Calculated properties

At the PBEsol+SOC level, neutral antisite Fe on the Rh sublattice in Fe-Rh-Al compound FeRh₂Al₃ (No. 123) (periodic cell with 24 atoms) shows a D(E) averaged from about 0.4 eV below to about 0.4 eV above E_F of 0.541 states/eV per atom, a total magnetic moment per cell of 2.108 μB, a highest spin magnetic moment among all atomic sites of 1.331 μB and a largest orbital moment magnitude on any atom of 0.070 μB.

At the DFT-LDA level, the cesium gold sulfide CsAuS₂ (No. 127) shows a C33 of 119.9 GPa, a C44 of 17.87 GPa, a maximum zone-centre phonon frequency ω_max of the modelled cell of 331.0 cm-1, a ν_H of 0.302, a speed of sound (longitudinal, polycrystalline) of 2.965 km s⁻¹ and a speed of sound (shear waves, polycrystal) of 1.578 km s⁻¹.

According to HSE06 hybrid DFT, the gadolinium phosphide GdP₅ (No. 11) has a net magnetization of 1.17 μB/atom.

According to r2SCAN meta-GGA, a (1 0 0)-oriented surface of α-thorium(IV) chloride (6.4 Å thin film) (remark: doubtful: the cells may differ in a second way, such as a distortion that only some of them made, so their differences needn't come from the stated change) has an electron affinity χ of 3.89 eV.

At the GGA-PBEsol level, a (1 1 0)-oriented surface of Ga₃N₂P (No. 36) (10.2 Å thin film) shows an ionization potential (IP) of 5.78 eV.

At the r²SCAN+rVV10 level, a nanosheet of zirconium titanium telluride Zr₂TiTe₆ (No. 12) (1-layer-thick film) shows a ΔH_f of -0.88 eV per atom.

At the optPBE-vdW level, BaSrMg₄Ti₄O₁₄ (No. 8) (remark: doubtful) shows a conduction-band effective mass of 1.27 mₑ.

According to DFT-LDA, a (001) slab of ScAs (scandium monoarsenide) (with a thickness of about 14 Å) has a D(E) averaged from about 0.2 eV below to about 0.2 eV above E_F of 0.141 states/eV per atom.

According to PET-OMAD-S (machine-learned potential), the Pt-Ag compound Pt₇Ag₅ (No. 10) has a minimum optical phonon frequency ω_min at the Γ point (imaginary modes negative) of 75.62 cm-1.

According to GGA-PBEsol, P substituting for S (2-fold site) in PdGeS2Se (C2/m) (1 in 12) has a total magnetic moment per cell of 1 μB and a highest spin magnetic moment among all atomic sites of 0.728 μB.

At the r2SCAN meta-GGA level, As at the Sb position in Ba₂MgSbO₆ (No. 225) (site fraction 1/4) shows a D(E) averaged from about 0.4 eV below to about 0.4 eV above E_F of 0.621 states/eV per atom.

According to AM05, a (1 1 0)-oriented surface of Co-Pt-Ni compound Co₄Pt₅Ni (No. 123) (7.5 Å thin film) has a net magnetization of 1.03 μB/atom.

At the HSE06 hybrid DFT level, a neutral Mg vacancy in magnesium lead selenide MgPb₂Se₃ (No. 164) (48-atom supercell, elemental reference states) (remark: doubtful: it includes the strain energy of another functional's geometry) shows a formation enthalpy of 3.93 eV.

According to r2SCAN meta-GGA, a (101) slab of Ba-Mg compound BaMg (~12 Å thick, outermost Ba replaced by La) has an electron work function of 3.20 eV.

At the GGA-PBEsol level, the Zr-Au compound ZrAu (No. 123) shows a D(E) averaged from about 0.2 eV below to about 0.2 eV above E_F of 1.057 states/eV per atom and a ⟨v_F⟩ of 5.352 10⁵ m/s.

According to r2SCAN meta-GGA, a neutral Mn vacancy in MnFe3Ni4 (P2/m) (32-atom cell, from the pure elements) (remark: doubtful: it includes the strain energy of another functional's geometry) has a formation enthalpy of 1.09 eV.